Simulation summary

formula	space group	functional	E_f [eV per atom]
defect chalcopyrite Ga2HgTe4	-	r2SCAN+rVV10	-0.35
KAlTiO4	I-4	r²SCAN	-3.04
PbMgLa	No. 189	r²SCAN	-0.56
CoMg2BaH8	No. 47	r2SCAN+rVV10	-0.38
KRbO	No. 216	r2SCAN+rVV10	-1.16
Au2La	No. 139	r²SCAN	-0.84
H4F5Cl	No. 1	r2SCAN+D4	-1.39
SnSr4S5	No. 139	HSE	-1.93